Computed values

| formula | symmetry | system | theory | remark | b(⁹¹Zr) (axial hf coupling, A∥ = a + 2b) [MHz] |
|---|---|---|---|---|---|
| m-ZrO2 | - | interstitial H complexed with interstitial H, charge -1, spin 1/2, about C1 symmetry, nucleus: Zr with 7 O at 2.11 to 2.29 Å and 1 H at 2.40 Å, with the most spin | HSE06 | hardly checked against measurements for such a metal; this charge is never the stable one; the orbital term is left out, and may be large; the isotropic part lacks core polarization | -10.7 |
| HfZrO4 | Pc | Al on Hf's site next to a vacancy of O, polar orthorhombic phase, Hf and Zr in alternate (001) planes, charge 0, spin 1/2, on the O site with 2 Hf and 2 Zr at a mean 2.19 Å, about C1 symmetry, nucleus: Zr with 6 O at 2.03 to 2.26 Å, 3.52 Å from the atom with the most spin | PBEsol on HSE06 geometries | hardly checked against measurements for such a metal; the orbital term is left out, and may be large; the isotropic part lacks core polarization | -12.7 |